Calculated properties

the reaction SiCl3CH3* → CH3* + SiCl3* on W(110)
functional: rev-vdW-DF2
remark: this method missed its lab check; the path may rise further; only an estimate, as no saddle converged; further bonds break past the saddle
activation barrier relative to the adsorbed reactant: 0.08 eV
transition-state energy relative to the gas-phase reactant: -0.57 eV

amorphous Si3N4 with 4.3 NH2 and 4.3 NH per nm², reaction N-H* + Ru(tmm)(CO)3 → N-Ru(CO)3(tmm·H)* (Ru(tmm)(CO)3 = tricarbonyl(trimethylenemethane)ruthenium) at a full inhibitor layer of acetylacetone (enol) (bound by Hacac + NH2* → C5H7O2* + NH3; 3.4 per nm²), less one molecule per cell,, 1.16 nm² cell
functional: optB88-vdW//r2SCAN+rVV10
remark: not checked against measurements; its edge-sharing tetrahedra may be unusually reactive; one patch of a glass that a learned potential made; the slab has a lower form
energy of the transition state with respect to the separated reactants: 1.87 eV
activation barrier relative to the adsorbed state: 2.77 eV
transition-state destabilization by the inhibitor (positive if raised), inhibited minus uninhibited surface at their respective best sites: 1.73 eV

amorphous InGaZnO4 (a-InGaZnO4), O atom (bonded to 2 In, 1 Ga and 1 Zn; 2.92 Å from the defect) at an O vacancy holding one H (charge -1; as H on metal; the missing O was bonded to 1 In, 1 Ga and 1 Zn; nearest metals Zn at 2.0 Å, In at 2.1 Å, Ga at 2.2 Å, Ga at 2.6 Å and Ga at 2.9 Å)
functional: HSE06 on r2SCAN geometries
remark: such values missed their lab check; a learned potential made the glass; it may ionize in a larger cell; metals trap two of the electrons, and in HSE06 such forms are almost never as stable as charge +1
electric quadrupole coupling constant C_Q of the O-17 nucleus: -1.67 MHz

a free-standing (100) film of 8 cation layers cut from tetragonal (P42/nmc) HfO2, indexed on a 3.6 × 3.6 × 5.2 Å cell, with 1 × (O replaced by NH) on each face per 37 Å² cell
functional: r2SCAN+rVV10
remark: not checked against measurements; the film left that phase as it relaxed, and what it became depends on the search
eff. coordination no., cation layer 1 from the surface, avg. of both faces: 5.7
eff. coordination no., cation layer 2 from the surface, avg. of both faces: 6.5
eff. coordination no., cation layer 3 from the surface, avg. of both faces: 6.3
eff. coordination no., cation layer 4 from the surface, avg. of both faces: 6.4

MoF5 adsorbed on Si-terminated Mo5Si3(110)
functional: detailed balance with unit sticking on RPBE//rev-vdW-DF2
remark: the same calculation in rev-vdW-DF2 missed its lab check on binding energies; some starts fell apart, so it may be short-lived
log10 k_des (s⁻¹) at 200 °C: 7.4
log10 k_des (s⁻¹) at 300 °C: 9.4
log10 k_des (s⁻¹) at 400 °C: 10.8

aniline adsorbed on bare RuO2(110), coverage 0.85 per nm², intact
functional: r2SCAN+rVV10
remark: the slab's magnetism is unchecked; the slab's magnetism is probably much exaggerated
E_def(surface): 0.17 eV
adsorbate distortion energy: 0.10 eV
interaction energy between the distorted adsorbate and distorted surface: -2.77 eV
non-local dispersion part of the adsorption energy: -0.62 eV

SnF4(001), top Sn atom (originally bonded to 6 F) carrying 3 Cl (the surface has 3 F fewer), 1.65 nm² cell
functional: r2SCAN+rVV10
remark: a state may be metastable
Bader charge q of the tin atom: 2.44 e
overall QTAIM (Bader) charge of the ligands: -1.47 e
Δz of the Sn atom (positive outward): 0.66 Å
shortest surface bond of the Sn atom: 2.05 Å
number of unbroken bonds between the Sn atom and the surface: 3

oxygen interstitial (O_i) in amorphous In-Zn oxide with In:Zn = 1:1, Fermi level at the conduction band minimum, against ½O2
functional: HSE06 hybrid DFT
remark: a learned potential made the glass; not checked against measurements, and a related check on crystals missed
std. dev. of formation energy over sites, q = 0: 0.19 eV
std. dev. of formation energy over sites, q = -2: 0.25 eV